Simulation summary

compound  system  theory  remark  result
CF2O adsorbed on Cu(111)  -  RPBE//rev-vdW-DF2  the same calculation in rev-vdW-DF2 missed its lab check  adsorption energy (negative if bound) 0.10 eV; formation energy (against H2O(g), CH4(g), HF(g) and H2(g)) 3.09 eV
SiMe3(OMe) adsorbed on bare Si(100), with buckled dimers (p(2×2))  coverage 0.85 per nm², intact  ωB97M-V//r2SCAN+rVV10  the same calculation in r2SCAN+rVV10 missed its lab check; at best metastable, as a reacted form is lower in r2SCAN+rVV10  adsorption energy (negative if bound) -1.58 eV
adsorbed H$_{2}$O on a bare α-Al$_{2}$O$_{3}$ (1$\bar{1}$02) surface  coverage 0.82 per nm², intact  HSE06-D3//r2SCAN+rVV10  -  adsorption energy (negative if bound) -1.52 eV
CO2 adsorbed on Al/Co-terminated CoAl(110)  -  r2SCAN+rVV10//rev-vdW-DF2  the same calculation in rev-vdW-DF2 missed its lab check; the slab's lower magnetic state isn't used  adsorption energy (negative if bound) -1.02 eV; formation energy (against H2O(g), CH4(g) and H2(g)) 1.31 eV
NH$_{3}$ adsorption complex on OH-covered amorphous HfO$_{2}$, with 6.7 OH groups/nm²  coverage 0.84 per nm², intact  HSE06-D3//r2SCAN+rVV10  not checked against measurements; one small patch, and a learned potential made the glass  adsorption energy (negative if bound) -1.03 eV
OH precursor or reactant on a fluorinated monoclinic ZrO$_{2}$($\bar{1}$11) surface with 18.0 fluorine atoms per nm²  coverage 0.75 per nm², intact  RPBE-D3//r2SCAN+rVV10  not checked against measurements; the surface is metastable, as it has a lower form  adsorption energy (negative if bound) -0.45 eV
N$_{2}$ on unpassivated, bare W(110)  coverage 0.88 per nm², intact  RPBE  the same calculation in r2SCAN+rVV10 missed its lab check  adsorption energy (negative if bound) -0.99 eV
CF$_{3}$ adsorbed on the α-quartz SiO$_{2}$ (0001) surface (9.7 geminal silanols nm⁻²)  coverage 0.70 per nm², intact  RPBE-D3//r2SCAN+rVV10  the same calculation in r2SCAN+rVV10 missed its lab check  adsorption energy (negative if bound) -0.11 eV
SiF$_{4}$* on the Si-terminated RhSi(011) surface (MnP structure type, axes b < a < c)  -  r2SCAN+rVV10//rev-vdW-DF2  the same calculation in rev-vdW-DF2 missed its lab check  adsorption energy (negative if bound) -0.30 eV; formation energy (against HF(g), SiH4(g) and H2(g)) -5.84 eV
pyridine adsorbed on 4H-SiC(0001), with one OH on each top Si atom  coverage 1.02 per nm², intact  rev-vdW-DF2//r2SCAN+rVV10  not checked against measurements; an idealized termination  adsorption energy (negative if bound) -0.47 eV
RuO3 adsorbed on Ru(0001) precovered with 5.9 I per nm²  1.02 nm² cell  RPBE//rev-vdW-DF2  the same calculation in rev-vdW-DF2 missed its lab check on clean surfaces  adsorption energy (negative if bound) -1.19 eV; change in adsorption energy from the clean surface (positive if weaker) 2.37 eV
AlMe3 adsorbed on fluorinated bixbyite Y2O3(111), with 3.1 bridging F per nm²  coverage 0.52 per nm², intact  RPA+rSE@PBEsol//r2SCAN+rVV10  not checked against measurements; counts from the monomer, though the vapour can be largely dimers  adsorption energy (negative if bound) -2.43 eV